PBEsol run on alpha-tungstic oxide (P4/nmm), O_i^0, O-rich limit, 32-atom supercell finished: formation energy = 3.37 eV
PET-OMat-S (machine-learned potential) run on Cr3Si-type Nb3Rh, Rh_Nb^0, Rh-rich limit, 32-atom supercell finished: formation energy = -0.43 eV
AM05 run on ordered Sn0.5Ge0.5O2 (Cmmm), V_O^0 (next to 1 Ge and 2 Sn), pure-element reservoirs, 24-atom supercell (remark: doubtful: it includes the strain energy of another functional's geometry) finished: formation energy = 3.30 eV
PET-OMat-S (machine-learned potential) run on YNiSb (F-43m), V_Sb^0, pure-element reservoirs, 24-atom supercell finished: formation energy = 4.41 eV
PET-OMAD-S (machine-learned potential) run on TaMoN2 (P-6m2), Ta_Mo^0, pure-element reservoirs, 36-atom supercell finished: formation energy = -1.96 eV
optB88-vdW run on MgZnO2 (R3m), neutral Mg-on-Zn antisite, 28-atom cell, from the pure elements (remark: doubtful: it includes the strain energy of another functional's geometry) finished: formation energy = -2.61 eV
PBE+D3(BJ) run on In2Ga2Se3Te (R3m), neutral Te-on-Se antisite (site 3 of 3), 32-atom cell, from the pure elements finished: formation energy = 0.38 eV
TPSS run on TiTa3Al2C2 (P3m1), Al_Ta^0 (site 1 of 3), pure-element reservoirs, 32-atom supercell (remark: doubtful: it includes the strain energy of another functional's geometry) finished: formation energy = 1.91 eV
LDA run on ruthenium diboride (Pmmn), H_i^0, B-rich limit, 24-atom supercell (remark: doubtful: it includes the strain energy of another functional's geometry) finished: formation energy = 1.06 eV
PW91 run on face-centered cubic platinum, H_i^0, pure-element reservoirs, 27-atom supercell (remark: doubtful: it includes the strain energy of another functional's geometry) finished: formation energy = 0.79 eV
SevenNet-l3i5 (machine-learned potential) run on Pt6Ge2Si (P31m), V_Ge^0, pure-element reservoirs, 27-atom supercell finished: formation energy = 1.64 eV
PBE+D3(BJ) run on BiSbSe2Te (R3m), neutral Te-on-Bi antisite, 35-atom cell, from the pure elements finished: formation energy = 1.46 eV
LDA run on Co2HfSi2 (I4/mmm), H_i^0, pure-element reservoirs, 25-atom supercell (remark: doubtful: it includes the strain energy of another functional's geometry) finished: formation energy = 0.19 eV
PBE+D3(BJ) run on HfSn3S7Se (P3m1), Se_S^0 (site 4 of 7), pure-element reservoirs, 36-atom supercell finished: formation energy = 0.28 eV
PBE+D3(BJ) run on Pt3SSe3Te2 (P3m1), neutral Se-on-Te antisite (site 2 of 2), 36-atom cell, from the pure elements finished: formation energy = -0.14 eV
MACE-MPA-0+D3(BJ) (machine-learned potential) run on BaLaAlO4 (I4mm), V_Al^0, pure-element reservoirs, 35-atom supercell finished: formation energy = 9.92 eV